Calculated properties

With HSE06, we obtain for CoCuO4 in I41md an average DOS within approximately ±0.4 eV of the Fermi level of 0.076 states/eV per atom, a spin polarisation near the Fermi level of 48.88 % and a maximum atom-resolved spin moment of 0.940 Bohr magnetons.
Calculations on AlIn$_{2}$N$_{2}$As in P3m1 with LAK yield an average DOS within approximately ±0.4 eV of the Fermi level of 0.188 states/eV per atom.